First-principles data

Q: What does HLE17 give for S substituting for P (site 1 of 2) in LaYIr2P2O2 (P4mm) (1 in 8)?
A: The density of states within about 0.4 eV of the Fermi level is 0.335 states/eV per atom.

Q: What does HSE06 hybrid DFT give for Y_In^{0} in In4Y3Sr (P4/mmm) (32-atom supercell)?
A: The density of states within about 0.4 eV of the Fermi level is 0.584 states/eV per atom.

Task: estimate the BEEF-vdW result for Zn3Ta (P4/mmm).
Answer: density of states within about 0.4 eV of the Fermi level 0.269 states/eV per atom

Q: What does DFT (PBEsol) give for ordered ZrTe0.5Se1.5 (Cm)?
A: The density of states within about 0.4 eV of the Fermi level is 0.339 states/eV per atom, the shear modulus (Hill average) is 36.42 GPa, the Young's modulus (Hill average) is 95.17 GPa, the highest zone-centre vibration of the computed cell is 241.4 cm⁻¹, the energy of mixing from ZrTe2 and ZrSe2 in the C2/m structure is 47.08 meV/atom and the Poisson's ratio (Hill average) is 0.307.

Task: estimate the HSE06 hybrid DFT result for AuYSi (P31m).
Answer: density of states within about 0.4 eV of the Fermi level 0.136 states/eV per atom

Task: estimate the r2SCAN+D3(BJ) result for Al9CaSr4 (R-3m).
Answer: density of states within about 0.4 eV of the Fermi level 0.410 states/eV per atom

Task: estimate the vdW-DF2 result for Vac_Fe^{0} (site 3 of 6) in IrFe14V (Cmmm) (32-atom supercell) (remark: doubtful).
Answer: density of states within about 0.4 eV of the Fermi level 0.995 states/eV per atom, spin polarisation near the Fermi level 4.19 %, net spin moment of the cell 58.18 μB and largest spin moment on one atom 2.409 μB

Task: estimate the r2SCAN+D3(BJ) result for Sb_Te (site 2 of 2) in Pt3Se4Te2 (R3) (substituted fraction x = 1/8).
Answer: density of states within about 0.4 eV of the Fermi level 0.263 states/eV per atom

Task: estimate the r2SCAN meta-GGA result for vanadium incorporated on the tantalum sublattice in Pd3Ta2 (I4/mmm) (substituted fraction x = 1/10).
Answer: density of states within about 0.4 eV of the Fermi level 0.686 states/eV per atom

Task: estimate the r2SCAN+SOC result for Pd9Y2Te (P4/mmm).
Answer: density of states within about 0.4 eV of the Fermi level 0.477 states/eV per atom

Task: estimate the r2SCAN meta-GGA result for Ta_Al^{0} in AlTaY (P4/nmm) (24-atom supercell).
Answer: density of states within about 0.4 eV of the Fermi level 0.851 states/eV per atom

Task: estimate the r2SCAN meta-GGA result for He_i^{0} in Ga5InSr5 (P-6m2) (33-atom supercell).
Answer: density of states within about 0.4 eV of the Fermi level 0.479 states/eV per atom

Q: What does TM give for Se_S (site 2 of 3) in Y6SiS5 (C2/m) (with 5% selenium)?
A: The density of states within about 0.4 eV of the Fermi level is 0.386 states/eV per atom.

Task: estimate the DFT (PBEsol) result for NiFe3Ti4 (Pmmm).
Answer: density of states within about 0.4 eV of the Fermi level 0.796 states/eV per atom

Task: estimate the HSE06 hybrid DFT result for Y_Pt in Al3Pt2 (P-3m1) (substituted fraction x = 1/12).
Answer: density of states within about 0.4 eV of the Fermi level 0.148 states/eV per atom

Q: What does v2-sregTM give for 1T-VS2 (P-3m1)?
A: The density of states within about 0.4 eV of the Fermi level is 0.566 states/eV per atom, the spin polarisation near the Fermi level is 39.65 % and the largest spin moment on one atom is 0.896 μB.

Q: What does DFT (PBEsol) give for Sc_Zr in Sn4Cu2ZrHf (P4mm) (substituted fraction x = 1/4)?
A: The density of states within about 0.4 eV of the Fermi level is 0.429 states/eV per atom.

Q: What does r2SCAN meta-GGA give for P_N (next to 3 Ta and 3 Ti) in W2TaTi2N5 (P3m1) (substituted fraction x = 1/20)?
A: The density of states within about 0.4 eV of the Fermi level is 0.402 states/eV per atom.

Task: estimate the HSE06 hybrid DFT result for O_i^{0} in Rh4YLa2Sb3 (P-4m2) (30-atom supercell).
Answer: density of states within about 0.4 eV of the Fermi level 0.477 states/eV per atom

Task: estimate the DFT (PBEsol) result for Pt substituting for Pd (9-fold site) in Pd3Pb2Te2 (Pmmn) (1 in 12).
Answer: density of states within about 0.4 eV of the Fermi level 0.330 states/eV per atom

Task: estimate the r2SCAN+D3(BJ) result for Al_Pt in PtLaAs (P6_3/mmc) (substituted fraction x = 1/8).
Answer: density of states within about 0.4 eV of the Fermi level 0.457 states/eV per atom

Task: estimate the DFT-LDA result for Si_Ga in GaZnSc2 (P4/mmm) (substituted fraction x = 1/8).
Answer: density of states within about 0.4 eV of the Fermi level 0.660 states/eV per atom

Q: What does HSEsol give for Ni substituting for Mn in MnRh2Ga (Fm-3m) (25% Ni)?
A: The density of states within about 0.4 eV of the Fermi level is 0.206 states/eV per atom, the spin polarisation near the Fermi level is 17.11 %, the net spin moment of the cell is 16.17 μB and the largest spin moment on one atom is 4.123 μB.

Q: What does rVV10 give for Al_Si in 1T-silicon ditelluride (P-3m1) (with 11.1% aluminum) (remark: doubtful)?
A: The density of states within about 0.4 eV of the Fermi level is 0.492 states/eV per atom.